DFT results

In5H9 (space group I4mm); MN15-L; reflectance at 589 nm 44.33 %; index of refraction n for 589 nm light 1.702; imaginary part of the refractive index at 589 nm 2.220; index of refraction n for 193 nm light 1.004; imaginary part of the refractive index at 193 nm 1.579
tetragonal ordered Ge0.5Sn0.5S0.25Te0.75 (space group P4mm); hybrid DFT (HSE06); calculated bandgap 0.44 eV
Rb4IrS4 (space group C2/m); DFT (PBEsol) (remark: not the ground state); magnetic moment per atom 0.33 Bohr magnetons per atom
BaPbHgO2Cl2 (space group Cm); DFT (r2SCAN); calculated minimum direct band gap 3.446 eV
CoAl6 (space group R-3m), spins alternating (11-20) planes; DFT (PBEsol); magnetic moment per atom 0.00 Bohr magnetons per atom
orthorhombic CrRuP (space group Pnma), under 5 GPa; DFT (PBEsol); mean atomic volume 12.4 Å³ per atom
monoclinic Ta2Nb4As3Bi3 (space group Cm); PET-OMAD-S (machine-learned potential); mean atomic volume 19.8 Å³ per atom
rhombohedral PAt3 (space group R-3), (0001) biaxial strain, ε = -0.75%; r²SCAN+D3(BJ); mean atomic volume 40.6 Å³ per atom
orthorhombic Pt2CoPdNi4Si4 (space group Amm2); DFT (r2SCAN); mean atomic volume 12.2 Å³ per atom
triclinic C10H10Br2N2 (space group P-1); DFT (LDA); conduction-band effective mass 2.25 m0
Cu2CdSiSeS3 (space group P1); DFT (r2SCAN); mass density 4.598 g/cm^3; average nearest-neighbor distance 2.255 Å; lattice parameter along the a axis 5.413 Å; cell length b 5.437 Å; lattice constant c 6.618 Å; mean distance d_avg of the 4 nearest atoms from the Si site 2.190 Å
trigonal CaCu2Te2 (space group P-3m1); v2-sregTM; harmonic average of the effective mass of holes over crystal directions 0.269 m0